DFT results

Formula, Case, Theory, Remark, Result
amorphous SiO2 with 4.1 OH per 100 Å² of surface, "reaction Ru(acac)2(CO)2 → Ru(acac)2(CO)* + CO (Ru(acac)2(CO)2 = bis(acetylacetonato)dicarbonylruthenium), 1.45 nm² cell", optB88-vdW//r²SCAN+rVV10, r2SCAN+rVV10 missed its lab check on barriers; one patch of a glass that a learned potential made; the slab has a lower form, energy barrier with respect to the adsorbed state 2.02 eV; E_TS − E(separated reactants) 0.47 eV
a-WO3 surface (4.1 OH nm⁻²) representing the native oxide of tungsten, "reaction HfCpCl3 → Hf(C5H5)Cl2* + Cl* (HfCpCl3 = trichloro(cyclopentadienyl)hafnium), 1.46 nm² cell", ωB97M-V//r²SCAN+rVV10, r2SCAN+rVV10 missed its lab check on barriers; one patch of a glass that a learned potential made, energy barrier with respect to the adsorbed state 1.37 eV; E_TS − E(separated reactants) 0.07 eV
clean Si(001)-(2×1) apart from the reaction site, "reaction Cl* + H* → HCl(g) (recombinative desorption) at the two atoms of one dimer (Si-Cl and Si-H), 2.36 nm² cell", RPBE//r²SCAN+rVV10, r2SCAN+rVV10 missed its lab check on barriers; no saddle was found, activation energy E_a 2.31 eV
clean TiSi2(001) with the C54 structure, "reaction BuPO3H2 → C4H10O3P* + H* (by C-H scission; BuPO3H2 = butylphosphonic acid), 1.57 nm² cell", r²SCAN+rVV10, this method missed its lab check on barriers; other bonds change too; the slab has a lower form, energy barrier with respect to the adsorbed state 1.33 eV; E_TS − E(separated reactants) -1.10 eV
Ir(111) with 1.0 O per nm² on its terrace, "etch step *IrO + *O → IrO2(g) (the Ir is an adatom, and takes O from the terrace), 1.02 nm² cell", RPBE//r²SCAN+rVV10, not checked against measurements; a higher saddle may lie on the way, energy barrier 0.93 eV; backward barrier from the adsorbed product state 0.43 eV
bare (100) face of TiN, "reaction [C4H7O]* + Ru(tmm)(CO)3 → [C4H7O]Ru(tmm)(CO)2* + CO (Ru(tmm)(CO)3 = tricarbonyl(trimethylenemethane)ruthenium) at a full inhibitor layer of butanal (bound by butanal → C4H7O* + ½ H2; 5.6 per nm²), 1.78 nm² cell", rev-vdW-DF2//r²SCAN+rVV10, not checked against measurements; an unconfirmed saddle; its electronic state is in doubt, energy barrier with respect to the adsorbed state 3.15 eV
amorphous HfO2 with 6.7 OH per 100 Å² of surface, "reaction [C5H7O2]* + Hf(OtBu)4 → OtBu* + [C5H7O2]Hf(OtBu)3* (Hf(OtBu)4 = tetrakis(tert-butoxo)hafnium) at a full inhibitor layer of acetylacetone (enol) (bound by Hacac + OH* → C5H7O2* + H2O; 3.3 per nm²), 1.19 nm² cell", r²SCAN+rVV10, not checked against measurements; a higher saddle may lie on the way; an unconfirmed saddle; crowded by its periodic images; one patch of a glass that a learned potential made, energy barrier with respect to the adsorbed state 3.43 eV
"monoclinic ZrO2(-111), hydroxylated (4.5 bridging OH per nm²)", "reaction Ru(EtCp)2 → Ru(EtCp)* + EtCp* (Ru(EtCp)2 = bis(ethylcyclopentadienyl)ruthenium), 1.33 nm² cell", ωB97M-V//r²SCAN+rVV10, r2SCAN+rVV10 missed its lab check on barriers; the saddle may be that of another motion, energy barrier with respect to the adsorbed state 2.65 eV; E_TS − E(separated reactants) 1.46 eV